Calculated properties

- Ni2Nb4S8Te3Se (space group P1): PET-OMat-S (machine-learned potential) (remark: doubtful: it includes the strain energy of another functional's geometry) enthalpy of mixing ΔH_mix from the C2/m end members NiNb2S4Se2 and NiNb2S4Te2 0.674 meV per atom
- Nb2NiS4TeSe (space group P-1): PBEsol (remark: doubtful: it includes the strain energy of another functional's geometry) enthalpy of mixing ΔH_mix from the C2/m end members NiNb2S4Se2 and NiNb2S4Te2 -1.198 meV per atom